Calculated properties

tetragonal Al2 Ca1 Te4 [P4̄2m, tetragonal] by r2SCAN -> enthalpy of formation -0.8 eV/atom
rhombohedral Ba1 Bi2 Hf1 O6 [R3, rhombohedral] by MACE-MPA-0+D3(BJ) (machine-learned potential) -> volume per atom 16 Å^3/atom
tetragonal Cu1 P4 Pd3 Sr2 [P4̄m2, tetragonal] by PET-OMat-S (machine-learned potential) -> Hill-averaged shear modulus GH 37.29 GPa, Young's modulus (Voigt–Reuss–Hill average) 98.67 GPa, elastic constant C11 137.3 GPa, elastic constant C12 60.36 GPa, elastic constant C13 74.10 GPa, elastic constant C33 146.9 GPa
orthorhombic Al4 Ge1 O10 Zr1 [Amm2, orthorhombic] by rigid-ion Morse (force field) -> Hill-averaged shear modulus GH 83.17 GPa, Young's modulus (Voigt–Reuss–Hill average) 220.7 GPa, isotropic Poisson ratio (VRH) 0.327, longitudinal wave velocity of the polycrystalline aggregate 8.686 km/s, polycrystalline transverse sound velocity 4.408 km/s, Debye temperature from elastic constants 672.4 K
NaAc2FeS6 [Fm-3m] by PBEsol -> enthalpy of formation -1.2 eV/atom
Ir2PtNi [Cmcm] by MACE-MPA-0 (machine-learned potential) -> Hill-averaged shear modulus GH 122.6 GPa, Young's modulus (Voigt–Reuss–Hill average) 324.2 GPa, ΔE relative to I4̄m2 58.48 meV atom⁻¹, isotropic Poisson ratio (VRH) 0.322, longitudinal wave velocity of the polycrystalline aggregate 4.973 km/s, polycrystalline transverse sound velocity 2.547 km/s
TaMo2 [Fd-3m] by LDA -> volume per atom 16 Å^3/atom
full-Heusler ZrCo2Ga [Fm-3m], -2% biaxial strain in the (001) plane by PBEsol+SOC -> calculated band-gap energy 0.0 eV
tetragonal Ba1 Bi2 Zn2 [I4/mmm, tetragonal], +0.5% uniaxial strain along [110] by BEEF-vdW -> volume per atom 30 Å^3/atom
triclinic Ga2 S2 Se1 Te1 Zn1 [P1, triclinic], +1.6% uniaxial strain along [001] by r2SCAN -> calculated band-gap energy 2.0 eV
Ga5Al3Sb6As2 [Cm] by PET-OMat-S (machine-learned potential) -> min. optical phonon freq. at Γ (imag. as negative) 42.91 1/cm
hexagonal Au2 Ge3 [P6₃/mmc, hexagonal] by PBEsol -> density of electronic states g(E) within roughly 0.2 eV on either side of the Fermi level 0.432 states/eV per atom